First-principles data

With r²SCANh, we obtain for Zn16TiGe8Si7N32 [P1] an enthalpy of formation of -0.67 eV per atom. With r2SCAN meta-GGA, we obtain for Bi15Mg32TaO72 [P3] an average volume per atom of 11.4 Å3/atom. With HSE06 hybrid DFT, we obtain for Mg4Ti5MoO16 [P1] a computed band gap E_g of 2.21 eV. Calculations on La8YSc7O24 [P-1] with r²SCAN, from the elastic constants yield a polycrystalline P-wave velocity V_P of 6.85 km/s, a v_t (polycrystal) of 3.75 km/s and a Debye temperature (T_D) derived from the elastic tensor of 522 K. Calculations on La3InTe6 [Cmc2_1] with HSE06 hybrid DFT yield a computed minimum direct band gap of 1.74 eV and a computed E_g (with SOC) of 1.40 eV. Calculations on Rb2TiTe2Se [Cmc2_1] with r²SCAN+rVV10 yield a magnetic moment of 0.00 Bohr magnetons per atom. With DFT (PBEsol), we obtain for ThRu3Si2 [P6/mmm] an average volume per atom of 16.1 Å3/atom. Calculations on Lu6WO12 [R-3] with r²SCAN+rVV10 yield an average volume per atom of 12.6 Å3/atom. Calculations on TiOF [P21/c] with r2SCAN meta-GGA yield an average volume per atom of 11.5 Å3/atom. With HSE06 hybrid DFT, we obtain for Cs24LaPr7Sb16O48 [P-3m1] (remark: 4f levels left out) a computed band gap E_g of 3.96 eV. Calculations on Cs3CuS2 [R-3c] with r²SCAN+rVV10 yield a bulk modulus B of 19 GPa. With r2SCAN meta-GGA, we obtain for NbMoO4 [Cmmm] a shear modulus G of 77 GPa and a modulus of elasticity of 207 GPa.